Simulation summary

Q: What does LAK on r2SCAN geometries give for an In atom (bonded to 5 O; to 6 O without the defect; 2.65 Å from the defect) at an O vacancy (charge +2; the missing O was bonded to 3 In and 1 Zn; nearest metals In at 2.4 Å, In at 2.6 Å, Zn at 2.8 Å, In at 3.2 Å and Zn at 3.3 Å) in low-density amorphous InGaZnO4 (5.24 g/cm³) (remark: such values missed their lab check, which had only other elements; a learned potential made the glass; includes a lasting rearrangement of the glass)?
A: The ¹¹⁵In nuclear quadrupole coupling constant (C_Q) is 325 MHz.

Q: What does DFT (r2SCAN) give for an In atom (bonded to 5 O; to 6 O without the defect; 1.93 Å from the defect) at an O vacancy (charge +2; the missing O was bonded to 4 In; nearest metals In at 1.9 Å, In at 2.3 Å, In at 2.6 Å, In at 2.8 Å and In at 3.0 Å) in amorphous-phase In2O3 (remark: such values missed their lab check, which had only other elements; a learned potential made the glass)?
A: The ¹¹⁵In nuclear quadrupole coupling constant (C_Q) is 302 MHz and the quadrupole asymmetry parameter η is 0.50.